DFT results

## ordered W0.8Mo0.2 in C2/m, No. 12, (100) surface, 6.4 Å slab
PBEsol results
N(E) within ~0.2 eV of E_F: 1.008 states/eV per atom

## In3Al2GaAs3Sb3 in Cm, No. 8
PET-MAD-S 1.6 (machine-learned potential) results
enthalpy of formation: -0.27 eV per atom

## ordered TiSi0.5Ge0.5 in Pmmm, No. 47
PBEsol results
N(E) within ~0.4 eV of E_F: 0.629 states/eV per atom

## CaCuO2 (calcium copper oxide) in P4/mmm, No. 123, neutral missing O atom, 32 atoms per supercell
AM05 results
N(E) within ~0.4 eV of E_F: 0.185 states/eV per atom

## RuNiSi4 (ruthenium nickel silicide) in P4/mmm, No. 123, (101) surface, 12.8 Å slab
PBE results
nearest-neighbor distance averaged over all atoms: 2.328 angstrom
film thickness t from the outermost nuclear positions: 10.84 angstrom
shortest interatomic distance: 2.277 angstrom

## IrNiSi2 in Pmc21, (010) surface, 17.9 Å film
AM05 results
WF: 4.67 eV

## AlGa3P4 in P-43m
PBE results
remark: doubtful: it includes the strain energy of another functional's geometry
enthalpy of formation: -0.50 eV per atom

## InAlNSb in P3m1, No. 156, (11-20) surface, 5.8 Å slab
r²SCAN results
IP: 4.88 eV